CH<sub>3</sub>O on O-precovered Rh(111) (11.9 O/nm²) (1.01 nm² cell) was studied in rev-vdW-DF2, where its nearest-neighbour O_ads–Rh_surf distance equals 2.08 Å, its length of the C–H bond in the adsorbed state equals 1.10 Å and its length of the C–O bond in the adsorbed state equals 1.43 Å.